{"formula": "dizirconium silicide", "sg": "I4/mcm", "case": "Zr-Si divacancy", "xc": "RPBE + transition-state theory with r2SCAN vibrations", "remark": "the same calculation in r2SCAN missed its lab check on diffusion in compounds; its lowest form is 2 × Si vacancy plus Si on Zr's site; a lower path may exist", "log10 of the defect's own diffusion coefficient in cm²/s at 300 °C (in the basal plane)": -15.2}
{"formula": "the Si vacancy on Ca-terminated CrB-type CaSi(010)", "case": "ideal cut, lowest-energy termination", "xc": "RPBE + transition-state theory with r2SCAN vibrations", "remark": "the same calculation in r2SCAN missed its lab check on pure metals' adatoms; uses lower magnetic states in which it wasn't relaxed", "log10 of the defect's own diffusion coefficient in cm²/s at 300 °C (across [001])": -25.0, "log10 of the surface mass-transport diffusivity δD in cm³/s at 100 °C (across [001], stoichiometric crystal)": -59.5, "log10 of the surface mass-transport diffusivity δD in cm³/s at 300 °C (across [001], stoichiometric crystal)": -41.4, "log10 of the surface mass-transport diffusivity δD in cm³/s at 400 °C (across [001], stoichiometric crystal)": -36.3}
{"formula": "pentamolybdenum trisilicide", "sg": "I4/mcm", "case": "point defect V_Mo", "xc": "PBEsol + transition-state theory with r2SCAN vibrations", "remark": "the same calculation in r2SCAN missed its lab check on diffusion in compounds", "log10 of the defect's own diffusion coefficient in cm²/s at 300 °C (along c)": -19.0}
{"formula": "ZrSi", "sg": "Cmcm", "case": "interstitial Si", "xc": "RPBE + transition-state theory with r2SCAN vibrations", "remark": "the same calculation in r2SCAN missed its lab check on diffusion in compounds", "log10 of the defect's own diffusion coefficient in cm²/s at 300 °C (along c)": -16.9}
{"formula": "LaSi2", "sg": "I41/amd", "case": "La-Si divacancy", "xc": "RPBE + transition-state theory with r2SCAN vibrations", "remark": "the same calculation in r2SCAN missed its lab check on diffusion in compounds; a lower path may exist", "log10 of the defect's own diffusion coefficient in cm²/s at 300 °C (in the basal plane)": -17.7}
{"formula": "Al adatom on Al/Mo-terminated A15 Mo3Al(100)", "case": "bulk-truncated surface, most stable termination", "xc": "PBEsol + transition-state theory with r2SCAN vibrations", "remark": "the same calculation in r2SCAN missed its lab check on pure metals' adatoms; this ideal face wouldn't be stable in equilibrium", "log10 of the defect's own diffusion coefficient in cm²/s at 300 °C (along the slower of two perpendicular surface axes)": -13.2}
{"formula": "Rh adatom on the Si-terminated RhSi(011) surface (MnP structure)", "case": "bulk-truncated surface, most stable termination", "xc": "r2SCAN + transition-state theory with r2SCAN vibrations", "remark": "this method missed its lab check on pure metals' adatoms; may include the magnetism of the slab's underside; uses lower magnetic states in which it wasn't relaxed", "log10 of the defect's own diffusion coefficient in cm²/s at 300 °C (across [100])": -12.2, "log10 of the surface mass-transport diffusivity δD in cm³/s at 100 °C (across [100], stoichiometric crystal)": -43.9, "log10 of the surface mass-transport diffusivity δD in cm³/s at 300 °C (across [100], stoichiometric crystal)": -31.9, "log10 of the surface mass-transport diffusivity δD in cm³/s at 400 °C (across [100], stoichiometric crystal)": -28.6}
{"formula": "CaSi2", "sg": "R-3m", "case": "Ca on Si's site paired with one Si vacancy", "xc": "r2SCAN + transition-state theory with r2SCAN vibrations", "remark": "this method missed its lab check on diffusion in compounds; a lower path may exist; may not be converged with the cell's size; an unusually large prefactor, for which the harmonic approximation is untested", "log10 of the defect's own diffusion coefficient in cm²/s at 300 °C (along c)": -38.0}